Within r²SCAN+rVV10, a (001) slab of Al2NiSc (No. 63) (13.3 Å slab) is found to have an electron work function of 4.1 eV.

A (100) slab of NiPdGeSi (No. 31) (10.0 Å slab) was studied in DFT-r2SCAN, where its electron work function equals 4.7 eV.

A (100) slab of Zr5Sc4 (No. 139) (9.5 Å slab) was studied in DFT-PBEsol, where its electron work function equals 3.2 eV.

Within DFT-r2SCAN, a (11-20) slab of Mo3Ta4 (No. 160) (4.5 Å slab) is found to have an electron work function of 4.6 eV.